rocksalt PbTe (Fm-3m) (carriers: holes) was studied in HSE06, where its minimum effective mass of holes over all directions at the HSE06 level equals 0.06 m₀, its HSE06 hole effective mass along the heaviest direction equals 0.06 m₀, its assured m*_DOS,h (HSE06) equals 0.19 m₀, its Nv*K* for holes (HSE06) equals 5.5, its assured valence-band Fermi surface complexity factor Nv*K* from HSE06 equals 5.5 and its smallest HSE06 direct gap between the top two valence bands near the band edge equals 0.84 eV.
Within HSE06, ZnAlAsS (R3m) (carriers: holes) is found to have a minimum effective mass of holes over all directions at the HSE06 level of 0.31 m₀, a HSE06 hole effective mass along the heaviest direction of 2.68 m₀, an assured m*_DOS,h (HSE06) of 0.54 m₀, a Nv*K* for holes (HSE06) of 1.3, an assured valence-band Fermi surface complexity factor Nv*K* from HSE06 of 1.3 and a smallest HSE06 direct gap between the top two valence bands near the band edge of 0.18 eV.
Sn3WO6 (C2/c) (carriers: holes) was studied in HSE06, where its minimum effective mass of holes over all directions at the HSE06 level equals 1.32 m₀, its HSE06 hole effective mass along the heaviest direction equals 2.55 m₀, its assured m*_DOS,h (HSE06) equals 3.19 m₀, its Nv*K* for holes (HSE06) equals 2.2, its assured valence-band Fermi surface complexity factor Nv*K* from HSE06 equals 2.2 and its smallest HSE06 direct gap between the top two valence bands near the band edge equals 0.04 eV.
BaSn2P2 (P4_2mc) (carriers: holes) was studied in HSE06, where its minimum effective mass of holes over all directions at the HSE06 level equals 0.46 m₀, its HSE06 hole effective mass along the heaviest direction equals 2.06 m₀, its m*_DOS,h (HSE06) equals 1.20 m₀, its assured m*_DOS,h (HSE06) equals 1.19 m₀, its Nv*K* for holes (HSE06) equals 2.7 and its assured valence-band Fermi surface complexity factor Nv*K* from HSE06 equals 2.7.